HSE06 on r²SCAN geometries gives an H atom (neighbours In at 1.83 Å (which has 4 O), In at 2.13 Å (5 O); nearest O at 2.83 and 2.86 Å) at an O vacancy holding one H (charge 0; as H on metal; the missing O was bonded to 3 In; nearest metals In at 2.0 Å, In at 2.3 Å, Zn at 2.8 Å, In at 2.8 Å and Zn at 3.2 Å) in amorphous In-Zn-O with In:Zn = 1:1 (remark: not checked against measurements; a learned potential made the glass; it may ionize in a larger cell; this form is never the stable one in HSE06) an isotropic hyperfine coupling a_iso(¹H) of 30.5 MHz, a smallest-magnitude principal value of the ¹H hyperfine tensor of 28.8 MHz, a ¹H hyperfine coupling tensor principal component (intermediate in magnitude) of 29.3 MHz and a largest-magnitude principal value of the ¹H hyperfine tensor of 33.5 MHz.
HSE06 on r²SCAN geometries predicts that an H atom (neighbours Ga at 1.68 Å (which has 3 O), Zn at 1.75 Å (3 O); nearest O at 2.78 and 2.83 Å) at an O vacancy holding one H (charge 0; as H on metal; the missing O was bonded to 1 Ga and 2 Zn; nearest metals Ga at 1.9 Å, Zn at 2.0 Å, Zn at 2.3 Å, In at 2.8 Å and Zn at 3.5 Å) in a-In–Ga–Zn–O with cation ratio In:Ga:Zn = 1:1:4 (remark: not checked against measurements; a learned potential made the glass; it may ionize in a larger cell; this form is never the stable one in HSE06) has an isotropic hyperfine coupling a_iso(¹H) of 47.4 MHz, a smallest-magnitude principal value of the ¹H hyperfine tensor of 44.1 MHz, a ¹H hyperfine coupling tensor principal component (intermediate in magnitude) of 44.6 MHz and a largest-magnitude principal value of the ¹H hyperfine tensor of 53.4 MHz.
HSE06 on r²SCAN geometries gives an H atom (neighbours In at 1.68 Å (which has 3 O); nearest O at 2.36 and 2.58 Å) at an O vacancy with one H 2.4 Å away (charge 0; as H on metal; the missing O was bonded to 2 In and 1 Zn; the metals nearest to the vacant site are In at 1.9 Å, In at 2.3 Å, Zn at 2.4 Å, In at 3.2 Å and Zn at 3.3 Å) in low-density a-InGaZnO₄ (ρ = 5.53 g/cm³) (remark: not checked against measurements; a learned potential made the glass; this form is never the stable one in HSE06) an isotropic hyperfine coupling a_iso(¹H) of 62 MHz, a smallest-magnitude principal value of the ¹H hyperfine tensor of 60.6 MHz, a ¹H hyperfine coupling tensor principal component (intermediate in magnitude) of 60.7 MHz and a largest-magnitude principal value of the ¹H hyperfine tensor of 64.9 MHz.
HSE06 on r²SCAN geometries predicts that an H atom (neighbours Zn at 1.62 Å (which has 3 O), Zn at 1.68 Å (3 O); nearest O at 2.51 and 2.55 Å) at an O vacancy holding one H (charge 0; as H on metal; the missing O was bonded to 1 Ga and 2 Zn; nearest metals Zn at 1.6 Å, Zn at 2.0 Å, Ga at 2.3 Å, In at 3.1 Å and Ga at 3.4 Å) in a-In–Ga–Zn–O with cation ratio In:Ga:Zn = 5:1:3 (remark: not checked against measurements; a learned potential made the glass; it may ionize in a larger cell; this form is never the stable one in HSE06) has an isotropic hyperfine coupling a_iso(¹H) of 9.9 MHz, a smallest-magnitude principal value of the ¹H hyperfine tensor of 9.0 MHz, a ¹H hyperfine coupling tensor principal component (intermediate in magnitude) of 9.1 MHz and a largest-magnitude principal value of the ¹H hyperfine tensor of 11.5 MHz.
HSE06 on r²SCAN geometries gives an H atom (neighbours Ga at 1.58 Å (which has 4 O), Zn at 2.09 Å (4 O); nearest O at 2.66 and 2.70 Å) at an O vacancy with one H 3.6 Å away (charge 0; as H on metal; the missing O was bonded to 1 Ga and 3 Zn; the metals nearest to the vacant site are Zn at 1.4 Å, Ga at 1.8 Å, Ga at 3.2 Å, Zn at 3.4 Å and Ga at 3.6 Å) in a-In–Ga–Zn–O with cation ratio In:Ga:Zn = 1:3:2 (remark: not checked against measurements; a learned potential made the glass; this form is never the stable one in HSE06) an isotropic hyperfine coupling a_iso(¹H) of 1.4 MHz, a smallest-magnitude principal value of the ¹H hyperfine tensor of 0.4 MHz, a ¹H hyperfine coupling tensor principal component (intermediate in magnitude) of 0.5 MHz and a largest-magnitude principal value of the ¹H hyperfine tensor of 3.1 MHz.